DFT results

Within PET-OMat-S (machine-learned potential), Pd2CuSn in P-6m2 is found to have an atomic volume of 18 Å³/atom. MgZnO2 in P-4m2 (-0.8% biaxial strain in the (110) plane) was studied in WC, where its electron band mass equals 0.25 m_0. Within DFT (PBEsol), Fe5Rh4Ir in P4/m, tetragonal is found to have a net magnetization of 2.1 μB per atom. Li2GaAlO4 in P-3m1, trigonal was studied in DFT (PBEsol), where its atomic volume equals 10 Å³/atom. Within DFT (PBE), CrTi6C4Zr in P-6m2, hexagonal is found to have a density ρ of 5.059 g cm⁻³, an avg. NN distance rNN of 2.244 Å, a unit-cell edge length a of 3.061 Å, a cell parameter along the c axis of 19.35 Å and an average nearest-neighbor distance at the 6-coordinate Zr site of 3.061 Å. Within DFT (PBEsol), Sr2TiSnO6 in I4/m, tetragonal is found to have a computed Eg^dir of 3.058 eV. Li3Zn2Bi2 in C2/m, monoclinic was studied in PET-MAD-S 1.6 (machine-learned potential), where its bulk modulus K equals 33 GPa. Within DFT (r2SCAN), a sheet of PbPSe3 (at the lattice parameters of PbPTe3) (remark: doubtful) is found to have an ionization potential (IP) of 6.0 eV.